Simulation summary

monoclinic Ba8Ag2AsP (space group C2/m, #12)
functional: DFT (r2SCAN)
atomic volume: 51.8 Å^3/atom

monoclinic Ga5AlSb6 (space group Pm, #6), As_Sb defect (site 5 of 6), 1 in 12
functional: DFT-PBEsol
energy of substitution: -0.20 eV

Hf2NbAg (space group P4/mmm)
functional: DFT-PBEsol
lowest zone-center optical phonon frequency (negative if imaginary): 92.69 cm^-1

TaPt2 (space group Pnma), (001) surface, 4.3 Å film
functional: mBEEF
vacuum work function: 4.30 eV

tetragonal LaZnAs2(100) surface (space group P4/nmm, #129), 8.1 Å film
functional: rev-vdW-DF2
calculated VBM–CBM gap: 0.00 eV

In3SeF7 (space group P3m1)
functional: rVV10
remark: without LO-TO splitting
top zone-centre optical mode: 417 cm^-1

hexagonal HfMoN2 (space group P-6m2, #187)
functional: DFT (r2SCAN)
electronic density of states near the Fermi level (within about 0.4 eV): 0.405 states/eV per atom

SrO2 (space group Cmcm), In substituting for Sr, 1 in 12
functional: r2SCAN+rVV10
total spin magnetic moment of the cell: 1 μB
largest atomic spin magnetic moment: 0.322 μB

orthorhombic SrHfO3 (space group Pnma, #62), In_Hf defect, 1 in 8
functional: DFT (r2SCAN)
total spin magnetic moment of the cell: 1 μB
largest atomic spin magnetic moment: 0.122 μB

tetragonal perovskite SnTiO3 (space group P4mm)
functional: hybrid DFT (HSE06)
atomic volume: 13.4 Å^3/atom

hexagonal La2LuScO6(11-20) surface (space group P-6m2, #187), 7.5 Å film
functional: hybrid DFT (HSE06)
surface formation energy: 0.97 J/m^2

PbGe2Br6 (space group R-3m), neutral Ge vacancy, 36-atom cell, from the pure elements
functional: rVV10
formation energy E_f: 2.82 eV

monoclinic Pd5Sn (space group C2/m, #12), In_Pd defect (site 3 of 3), 1 in 30
functional: optB88-vdW
electronic density of states near the Fermi level (within about 0.4 eV): 0.625 states/eV per atom

MoRuAl4 (space group Cmmm), (010) surface, 16.9 Å film
functional: LDA (VWN)
electronic density of states near the Fermi level (within about 0.2 eV): 0.635 states/eV per atom

Ba6Au3Cu9Zn2As10 (space group P2), far pair
functional: DFT-PBEsol
remark: doubtful
pair association energy (negative favors association): 0.321 eV

orthorhombic Ni2CuAl(110) surface (space group Pmmm, #47), 6.2 Å film
functional: PET-OMat-S (machine-learned potential)
surface formation energy: 1.72 J/m^2